First-principles data

| crystal | space group | theory | result |
|---|---|---|---|
| rhombohedral Pt₉ScMg₂ | R3̄m, No. 166 | MACE-MPA-0 (machine-learned potential) | elastic constant C44 6.51 GPa; Poisson's ratio (Hill average) 0.425 |
| trigonal Co₇Cu₅ | P3m1, No. 156 | PET-OMat-S (machine-learned potential) | elastic constant C44 53.31 GPa; Poisson's ratio (Hill average) 0.315; longitudinal speed of sound in a polycrystal 5.330 km/s; transverse speed of sound in a polycrystal 2.771 km/s; elastic Debye temperature 412.3 K |
| tetragonal NiLuSi | I4₁md, No. 109 | MACE-MPA-0 (machine-learned potential) | elastic constant C44 43.25 GPa; Poisson's ratio (Hill average) 0.350; longitudinal speed of sound in a polycrystal 4.328 km/s; transverse speed of sound in a polycrystal 2.080 km/s; elastic Debye temperature 269.4 K |
| tetragonal CrMn₇ | I4/mmm, No. 139 | MACE-MPA-0 (machine-learned potential) | elastic constant C44 121.4 GPa; Poisson's ratio (Hill average) 0.172; longitudinal speed of sound in a polycrystal 4.792 km/s; transverse speed of sound in a polycrystal 3.017 km/s; elastic Debye temperature 441.5 K |
| tetragonal AlBa₂O₄ | I4/mmm, No. 139 | SevenNet-l3i5 (machine-learned potential) | elastic constant C44 31.28 GPa; Poisson's ratio (Hill average) 0.299; longitudinal speed of sound in a polycrystal 4.872 km/s; transverse speed of sound in a polycrystal 2.610 km/s; elastic Debye temperature 349.9 K |
| YAl2CNO | R-3m | MACE-MPA-0+D3(BJ) (machine-learned potential) | elastic constant C44 114.3 GPa; Poisson's ratio (Hill average) 0.225; longitudinal speed of sound in a polycrystal 8.518 km/s; transverse speed of sound in a polycrystal 5.071 km/s; elastic Debye temperature 728.3 K |
| tetragonal AuNi₂Ta₂ | P4/mbm, No. 127 | SevenNet-l3i5 (machine-learned potential) | elastic constant C44 65.24 GPa; Poisson's ratio (Hill average) 0.371; longitudinal speed of sound in a polycrystal 4.396 km/s; transverse speed of sound in a polycrystal 1.993 km/s; elastic Debye temperature 271.3 K |
| tetragonal VCu₃S₄ | I4̄2m, No. 121 | PET-OMAD-S (machine-learned potential) | elastic constant C44 22.36 GPa; Poisson's ratio (Hill average) 0.404; longitudinal speed of sound in a polycrystal 5.181 km/s; transverse speed of sound in a polycrystal 2.079 km/s; elastic Debye temperature 271.6 K |